Simulation summary

wurtzite GaN in P63mc, Fe on Ga's site next to S on N's site, charge 0, spin 2, about Cs symmetry, nucleus: Ga with 4 N at 1.91 to 1.97 Å, 3.15 Å from the atom with the most spin, mean of 2 alike; HSE06 hybrid DFT (remark: the isotropic part lacks core polarization); gallium-69 hyperfine parameter along the principal axis of weakest coupling 13.2 MHz; middle principal value of A(⁶⁹Ga) by magnitude 14.0 MHz; largest-magnitude principal value of the ⁶⁹Ga hyperfine tensor 16.3 MHz
monoclinic gallium oxide, osmium substituting for gallium (Os<sub>Ga</sub>), charge +2, spin 3/2, on the Ga site with 6 O at a mean 2.00 Å, about Cs symmetry, nucleus: Ga with 6 O at 1.90 to 2.19 Å, 3.17 Å from the atom with the most spin, mean of 2 alike; HSE06 hybrid DFT (remark: the isotropic part lacks core polarization); gallium-69 hyperfine parameter along the principal axis of weakest coupling 19.1 MHz; middle principal value of A(⁶⁹Ga) by magnitude 19.4 MHz; largest-magnitude principal value of the ⁶⁹Ga hyperfine tensor 23.0 MHz